First-principles data

[CCSD(T)//ωB97X-D3(BJ)] gas-phase dissociation AsH2(NMe2) → AsH2 + NMe2 (remark: not checked against measurements): bond dissociation energy at 0 K = 2.30 eV
[r2SCAN-D4//ωB97X-D3(BJ)] the gas-phase dissociation InH2(tBu) → InH2 + tBu (remark: not checked against measurements): bond dissociation energy at 0 K = 1.88 eV
[r2SCAN-D4//ωB97X-D3(BJ)] gas-phase dissociation SiCl4(NHMe2) → SiCl4 + HNMe2 (remark: not checked against measurements): bond dissociation energy at 0 K = 0.16 eV
[B2GP-PLYP-D3(BJ)//ωB97X-D3(BJ)] the gas-phase dissociation TaCl5(NHMe2) → TaCl5 + HNMe2 (remark: not checked against measurements): bond dissociation energy at 0 K = 1.43 eV
[r2SCAN-D4//ωB97X-D3(BJ)] the gas-phase dissociation Ir(EtCp)(C2H4) → Ir(C2H4) + EtCp (remark: not checked against measurements): bond dissociation energy at 0 K = 3.90 eV
[B2GP-PLYP-D3(BJ)//ωB97X-D3(BJ)] gas-phase dissociation GeMe3(SMe) → GeMe2(SMe) + CH3 (remark: not checked against measurements): bond dissociation energy at 0 K = 3.28 eV
[PBE0-D3(BJ)//ωB97X-D3(BJ)] gas-phase dissociation Co(allyl)(CO)2 → Co(allyl)(CO) + CO (remark: not checked against measurements; the double hybrid and the other functionals disagree): bond dissociation energy at 0 K = 1.57 eV
[PBE0-D3(BJ)//ωB97X-D3(BJ)] gas-phase dissociation TaCl4(OtBu) → TaCl3(OtBu) + Cl (remark: not checked against measurements): bond dissociation energy at 0 K = 3.93 eV
[CCSD(T)//ωB97X-D3(BJ)] ZrCl3 + H channel of gas-phase ZrHCl3 dissociation (remark: not checked against measurements): bond dissociation energy at 0 K = 2.93 eV
[B2GP-PLYP-D3(BJ)//ωB97X-D3(BJ)] gas-phase dissociation MoO2MeCl → Mo(O)MeCl + O (remark: not checked against measurements): bond dissociation energy at 0 K = 6.73 eV
[PBE0-D3(BJ)//ωB97X-D3(BJ)] dissociation of gaseous ScBr2(NH2) into ScBr2 and NH2 (remark: not checked against measurements): bond dissociation energy at 0 K = 4.30 eV
[CCSD(T)//ωB97X-D3(BJ)] reaction Sb(SH)(g) → Sb(g) + SH(g) (remark: not checked against measurements): bond dissociation energy at 0 K = 2.23 eV